Computed values

* polar orthorhombic (Pca21) HfO2, (111) film at +1% biaxial strain, uniform polarization reversal with oxygen crossing the cation planes, through Pbcm: r²SCAN+rVV10 V‡ per cation site 32.84 Å³, calculated VBM–CBM gap (at the transition state) 4.84 eV
* h-BN [P63/mmc], interstitial Ru: HSE06 (remark: a lower state may be missing; this method missed its lab check on levels) E_ZPL (hole capture, initial charge 0) 2.80 eV, structural relaxation energy after a defect of charge 0 captures a hole 0.74 eV, mean energy of the phonons coupled to hole capture by a centre of charge 0 92 meV, lower bound on the electron–phonon coupling strength (Huang–Rhys S) for hole capture at defect charge 0 8.0, classical barrier ΔEb for non-radiative hole capture in the 0 charge state 1.43 eV, emission peak energy for radiative hole capture in charge state 0 2.06 eV
* the reaction CO2* → CO* + O* on Mo(110) precovered with 10.7 CO per nm², 1.12 nm² cell: RPBE//rev-vdW-DF2 (remark: the saddle is mainly another motion than the bond's breaking) activation barrier relative to the adsorbed reactant 1.82 eV, reverse activation barrier from the separately adsorbed products 1.48 eV
* SiCl4 on NH2/NH-covered amorphous Si3N4 (4.3 and 4.3 per nm², respectively), molecularly adsorbed at 0.86 per nm²: r²SCAN+rVV10 (remark: one small patch, and a learned potential made the glass; the surface is metastable, as it has a lower form; a bond of the surface opens) surface deformation energy 2.40 eV, distortion energy of the adsorbate, E_dist,ads 3.23 eV, interaction energy of the strained adsorbate and surface in the distortion/interaction analysis -6.59 eV, E_ads,nl (nonlocal dispersion part of the adsorption energy) -0.48 eV, change in zero-point energy upon adsorption 0.01 eV, top harmonic vibrational wavenumber of the adsorbate 564 cm-1
* CH2NH adsorbed on Al/Ni-terminated NiAl(110): detailed balance with unit sticking on rev-vdW-DF2 (remark: this method missed its lab check on binding energies) log10 k_des (s⁻¹) at 200 °C 6.0, log10 k_des (s⁻¹) at 300 °C 8.0, log10 k_des (s⁻¹) at 400 °C 9.4
* an adlayer of NH3 on Mo/N-terminated β-Mo2N(001), 1.08 nm² cell: r²SCAN+rVV10//rev-vdW-DF2 (remark: not checked against measurements; at best metastable in rev-vdW-DF2) coverage-averaged adsorption energy at 9.3/nm², per adsorbate, negative when stable -0.85 eV
* sinoite (Si2N2O), Al–vacancy complex (Al_Si–Vac_N), charge -1, spin 1/2, about C1 symmetry, nucleus: Si with 1 O at 1.65 Å and 2 N at 1.74 to 1.76 Å, with the most spin: PBEsol on HSE06 geometries spin-up minus spin-down electron count in the atom's Voronoi cell 0.297 electrons
* CrB-type YSi: r²SCAN+SOC + Boltzmann transport (remark: the same calculation in r2SCAN missed its lab check) phonon-limited electron mean free path at 295 K along the a axis, calculated as ρλ divided by the phonon-limited resistivity 8.23 nm, phonon-limited electron mean free path at 295 K along the b axis, calculated as ρλ divided by the phonon-limited resistivity 9.00 nm, phonon-limited electron mean free path at 295 K along the c axis, calculated as ρλ divided by the phonon-limited resistivity 6.98 nm, current-weighted electron mean free path along the a axis at 295 K 8.25 nm, current-weighted electron MFP along b at 295 K 9.28 nm, current-weighted electron mean free path along the c axis at 295 K 7.75 nm
* Al1 Ru1 [No. 221], freestanding 0.78 nm (111) film, 9-atomic-layer slab, Al termination on both surfaces, ordered N overlayer adsorbed on the upper one at a coverage of 6.5 atoms/nm², 300 K, current ∥ [10-1]: RPBE on rescaled r²SCAN geometries (remark: not checked against measurements) ballistic conductance per unit width at E − EF = -0.2 eV 5.98 G₀/nm, ballistic conductance per unit width at E − EF = -0.1 eV 5.24 G₀/nm, ballistic conductance per unit width at E − EF = +0.1 eV 4.22 G₀/nm, ballistic conductance per unit width at E − EF = +0.2 eV 4.80 G₀/nm
* gas-phase reaction ZnH(NMe2) → Zn + HNMe2: transition-state theory on r²SCAN-D4//PBE0-D3(BJ) (remark: not checked against measurements) log10 of the high-pressure-limit rate constant in s⁻¹ at 200 °C -10.9, log10 of the high-pressure-limit rate constant in s⁻¹ at 300 °C -6.6, log10 of the high-pressure-limit rate constant in s⁻¹ at 400 °C -3.6
* amorphous In-Zn oxide (In:Zn = 1:2), In atom (bonded to 6 O at 2.09 to 2.54 Å), defect-free, quenched sample 2: r2SCAN (remark: such values missed their lab check, which had only other elements; a learned potential made the glass) ¹¹⁵In quadrupole coupling C_Q (eQV_zz/h) -172 MHz, EFG tensor asymmetry 0.81
* the reaction Ti(C6H6)2* → Ti(cyclo[CCHCHCHCHCH])(C6H6)* + H* on Si-terminated C54-TiSi2(111) precovered with 15.4 Si per nm², 1.82 nm² cell: optB88-vdW//rev-vdW-DF2 (remark: the same calculation in rev-vdW-DF2 missed its lab check on clean surfaces' barriers; the surface itself rearranges; the layer rearranges into a lower form than its reference; the barrier may be too high, as the path starts above the reactants' lowest state; the layer is metastable; the barrier may be too low, as DFT didn't follow the whole path) reverse activation barrier from the separately adsorbed products 2.54 eV
* B1 MgO, interstitial As atom: r²SCAN with HSE06 band edges (remark: a lower state may be missing; an unsure finite-size correction; the host's gap may be too narrow) (+3/+1) thermodynamic transition level above the valence band edge 3.31 eV, (+3/+1) thermodynamic transition level below the conduction band edge 3.23 eV
* MoF5 adsorbed on Si-terminated t-MoSi2(112): detailed balance with unit sticking on optB88-vdW//rev-vdW-DF2 (remark: the same calculation in rev-vdW-DF2 missed its lab check on binding energies) log10 k_des (s⁻¹) at 200 °C -11.5, log10 k_des (s⁻¹) at 300 °C -6.4, log10 k_des (s⁻¹) at 400 °C -2.8
* methyl-terminated amorphous SiO2 with residual OH (2.8 Si-CH3 and 1.4 OH per nm²), a model of SiOCH, reaction Hthd → thd* + H* (by O-H scission, opening one of the surface's Si-O bonds; Hthd = 2,2,6,6-tetramethyl-3,5-heptanedione (enol)), surface cell area 1.45 nm², p = 10 Pa: transition-state theory on rev-vdW-DF2//r²SCAN+rVV10 (remark: this method missed its lab check on sticking probabilities; one patch of a glass that a learned potential made; the slab may have a lower form; with estimated vibrations) log10[k(250 °C)/s⁻¹] for the adsorbed precursor state reacting -6.7
* gas-phase ligand exchange WH2Cp2 + Al(CH3)3 → WH2(CH3)Cp + Al(CH3)2Cp: transition-state theory with Eckart tunneling on PW6B95-D3(BJ)//ωB97X-D3(BJ) (remark: not checked against measurements; part of the path wasn't followed, so the barrier may be higher) log10 of the high-pressure-limit rate constant (cm³ molecule⁻¹ s⁻¹) at 100 °C -38.4, log10 of the high-pressure-limit rate constant (cm³ molecule⁻¹ s⁻¹) at 200 °C -32.2, log10 of the high-pressure-limit rate constant (cm³ molecule⁻¹ s⁻¹) at 300 °C -29.2, log10 of the high-pressure-limit rate constant (cm³ molecule⁻¹ s⁻¹) at 400 °C -27.2
* Al [No. 225], [210] tensile deformation with full transverse and shear relaxation: r2SCAN dilatation at 1% applied strain in tension 0.4 %, dilatation at 2.5% applied strain in tension 1.0 %, dilatation at 5% applied strain in tension 2.2 %, dilatation at 7.5% applied strain in tension 3.3 %, dilatation at 10% applied strain in tension 4.2 %, dilatation at 12.5% applied strain in tension 4.9 %
* the gas-phase dissociative electron attachment e⁻ + PH2Br → PHBr⁻ + H: PBE0-D3(BJ)//ωB97X-D3(BJ) (remark: not checked against measurements) thermodynamic threshold (T = 0 K) 1.66 eV
* the third transition state in the aqueous cleavage of the B-O bond of B(OH)2-OSi(OH)3 (a cluster model of borosilicate glass) by H3PO4 with H3O⁺, 3 further explicit waters, etchant at 1 mol/L, its parts already together, associative path; at this point: B-O breaks: ωB97M-V/SMD//B3LYP-D4 WBI of the B–O bond to the leaving group 0.34, intrinsic atomic orbital (IAO) charge on the B center 0.91 e, intrinsic atomic orbital (IAO) charge of the departing oxygen -0.81 e
* La,W co-doped antipolar orthorhombic Pbca HfO2 with 6.25% La and 3.12% W on the cation sites, 0 GPa, Hf29La2WO64 quasirandom supercell, single configuration: r2SCAN (remark: not checked against measurements) energy referenced to the polar Pca21 structure -15.0 meV per formula unit
* cubic Y2O3, Al–H complex (Al_Y–H_i), charge +1, C1 symmetry, atom: the defect's Al, with 4 O and 1 H as neighbours: r2SCAN (remark: the structure may be metastable in r2SCAN) highest local vibrational mode (LVM) frequency with only this atom allowed to move 468 cm-1, ν̃_E (intermediate-stiffness axis, all other atoms fixed) 461 cm-1, lowest vibrational wavenumber from the single-atom partial Hessian (all other atoms frozen) 416 cm-1
* layered hexagonal (held flat) GaN with Mg on 4.17% of the cation sites and Ti on 4.17% of the cation sites, stress-free, one quasi-random Ga44Mg2Ti2N48 cell: HSE06 on r²SCAN+rVV10 geometries (remark: not checked against measurements) energy referenced to the wurtzite polymorph 427.1 meV per formula unit
* Sc + Te system (two neutral atoms in free space), state: lowest found, energy reference: free atoms: scalar-relativistic MP2 (remark: not checked against measurements) interaction potential at an internuclear distance of 0.25 Å 11147.3 eV, interaction potential at an internuclear distance of 0.3 Å 7226.5 eV, interaction potential at an internuclear distance of 0.35 Å 4873.7 eV, interaction potential at an internuclear distance of 0.4 Å 3424.7 eV, interaction potential at an internuclear distance of 0.45 Å 2492.3 eV, interaction potential at an internuclear distance of 0.5 Å 1863.2 eV
* gaseous Ru(allyl)I⁻, doublet, anion of: (allyl)iodoruthenium: ωB97X-D3(BJ) Ru Hirshfeld charge 0.08 e, net Hirshfeld charge on the allyl ligand -0.55 e, I Hirshfeld charge -0.52 e, Hirshfeld atomic spin population of ruthenium 1.00, Hirshfeld spin population on the allyl ligand -0.01, Hirshfeld atomic spin population of iodine 0.01
* m-ZrO2 (010) slab in vacuum (P21/c, 7 cation layers), unpassivated: HSE06 on r²SCAN+rVV10 geometries (remark: not checked against measurements) surface energy (mean of both faces) 1.33 J/m^2, energy with respect to the bulk monoclinic (P21/c) phase 317.7 meV per cation, magnitude of the vacuum-level step across the film 0.00 eV
* Ga2O3 (amorphous), Ga atom (with a share of the trapped electrons; neighbours O at 1.91, 1.93 and 1.95 Å; nearest metal Ga at 2.45 Å; 1.14 Å from the defect) at an O vacancy holding one H (charge -1; as H on metal; the missing O was bonded to 3 Ga; nearest metals Ga at 1.1 Å, Ga at 1.6 Å, Ga at 2.5 Å, Ga at 3.1 Å and Ga at 3.4 Å): r²SCAN ΔSCF (remark: not checked against measurements; a learned potential made the glass; metals trap two of the electrons, and in HSE06 such forms are almost never as stable as charge +1; without the cell's charged background, about 0.2 eV higher per unit of positive charge) gallium 2p core-level binding energy minus its mean value in the film without defects -0.08 eV
* gas-phase silylation reaction TiBr4 + Si2Cl6 → Ti(SiCl3)Br3 + SiBrCl3: r²SCAN-D4//ωB97X-D3(BJ) (remark: not checked against measurements) molar reaction enthalpy ΔrH at T = 298 K 86.9 kJ/mol
* Pd5AlI2 [I4/mmm], r2SCAN structure: r²SCAN + Boltzmann transport with a constant mean free path (remark: not checked against measurements; without dispersion, so weakly bound layers or chains may lie too far apart) Δρ⊥/ρ0 (orbital, averaged over three axes, Bλ = 100 T·nm) 1.0 %, Δρ⊥/ρ0 (orbital, averaged over three axes, Bλ = 1000 T·nm) 40 %, longitudinal Lorentz-force magnetoresistance Δρ/ρ0 (three-axis mean, B × mean free path = 100 T nm) 0.25 %, longitudinal Lorentz-force magnetoresistance Δρ/ρ0 (three-axis mean, B × mean free path = 1000 T nm) 8.1 %
* As2 Se3 [No. 12], Se-site H, Wyckoff position 4i, 3-fold coordinated by As, average bond length 2.64 Å: HSE06 H–As nearest-neighbour bond length for charge +1 1.55 Å, Δr(H) from the lattice site, q = +1 1.01 Å, H–As nearest-neighbour bond length for charge -1 1.54 Å, Δr(H) from the lattice site, q = -1 1.09 Å
* perovskite CaTiO3 with 2 Ta for Ti and 1 Ca vacancy in 8 formula units, lowest arrangement found, stress-free, space group P1, pseudocubic axes a ≤ b ≤ c: PBEsol (remark: the same calculation in PBEsol on the r2SCAN+rVV10 structure missed its lab check) ε∞ along a 5.87, optical dielectric constant along the b axis 5.81, optical dielectric constant along the c axis 5.74
* interstitial H in amorphous InGaZnO4 (cooled at 3 K/ps), 32 sampled sites that can trap electrons, Fermi level at the conduction band minimum: DD-PBE0 (remark: a learned potential made the glass) share of sites most stable in charge state +1 100 %
* the gas-phase reaction CH3CHCHN(CH3)CH3 → CH3CHCHNCH3 + CH3: a collision-limit estimate on PBE0-D3(BJ) with Lindemann falloff (remark: not checked against measurements) log10 of an upper bound on the rate constant in s⁻¹ at 300 °C, in 100 Pa of N2 -5.3